intermetallic Sc2NiCu (P4/mmm, tetragonal)
functional: r²SCAN
450 nm reflectance: 36 %
550 nm reflectance: 37 %
633 nm reflectance: 39 %
650 nm reflectance: 40 %

Sr3Au9Ga2 (Immm)
functional: r²SCAN
450 nm reflectance: 58 %
550 nm reflectance: 64 %
633 nm reflectance: 64 %
650 nm reflectance: 65 %

intermetallic Hf2Ga (P6_3/mmc, hexagonal)
functional: r²SCAN
450 nm reflectance: 50 %
550 nm reflectance: 47 %
633 nm reflectance: 50 %
650 nm reflectance: 51 %

ordered Sr0.5Ca0.5Cu2 (Immm, orthorhombic)
functional: r²SCAN
450 nm reflectance: 50 %
550 nm reflectance: 55 %
633 nm reflectance: 55 %
650 nm reflectance: 57 %